DFT results

| Formula | Space group | Case | Functional | Result |
|---|---|---|---|---|
| Pu2C3-type La2C3 | - | (001) in-plane biaxial strain of +0.8% | PET-MAD-S 1.6 (machine-learned potential) | strain energy per atom 1.210 meV atom⁻¹; mean in-plane normal stress in the tension-positive convention 1.425 GPa |
| W3MoO12 | Pmm2 | (100) in-plane biaxial strain of +1.5% | DFT-PBEsol | strain energy per atom 4.149 meV atom⁻¹; mean in-plane normal stress in the tension-positive convention 3.346 GPa |
| In2PSb | R3m | +1.6% biaxial strain in the (11-20) plane | PET-OMAD-S (machine-learned potential) | strain energy per atom 4.425 meV atom⁻¹; mean in-plane normal stress in the tension-positive convention 1.439 GPa |
| InGaSe2 | - | sheet, +2.25% biaxial strain in its plane | DFT (LDA) | strain energy per atom 7.761 meV atom⁻¹; mean normal membrane stress (tension positive) 1.732 N/m |
| Ga4Sb3Bi | P-43m | (001) in-plane biaxial strain of +2.4% | PET-OMAD-S (machine-learned potential) | strain energy per atom 6.361 meV atom⁻¹; mean in-plane normal stress in the tension-positive convention 1.443 GPa |
| Fe6CoPt | P4/mmm | -2% uniaxial strain along [110] | EAM (force field) | strain energy per atom 1.868 meV atom⁻¹; uniaxial stress (tension positive) -2.542 GPa |
| Pb5SSeTe3 | I4mm | ε_[001] = +0.8%, uniaxial | DFT-PBE | strain energy per atom 0.304 meV atom⁻¹; uniaxial stress (tension positive) 0.344 GPa |
| MgZn | P63/mmc | (0001) in-plane biaxial strain of -1% | CHGNet 0.3.0 (machine-learned potential) | strain energy per atom 0.654 meV atom⁻¹; mean in-plane normal stress in the tension-positive convention -0.632 GPa |
| GaAlO3 | Cm | (001) in-plane biaxial strain of -0.75% | SevenNet-l3i5 (machine-learned potential) | strain energy per atom 1.242 meV atom⁻¹; mean in-plane normal stress in the tension-positive convention -2.583 GPa |
| SnSi2Ge3 | Imm2 | ε_[010] = -2%, uniaxial | MACE-MPA-0 (machine-learned potential) | strain energy per atom 2.670 meV atom⁻¹; uniaxial stress (tension positive) -1.795 GPa |
| W2Mo3N5 | P-6m2 | ε_[0001] = +0.8%, uniaxial | MACE-MPA-0 (machine-learned potential) | strain energy per atom 1.547 meV atom⁻¹; uniaxial stress (tension positive) 6.287 GPa |
| 2H-WSe2 | - | (0001) in-plane biaxial strain of +3% | r²SCAN+rVV10 | strain energy per atom 26.27 meV atom⁻¹; mean in-plane normal stress in the tension-positive convention 6.540 GPa |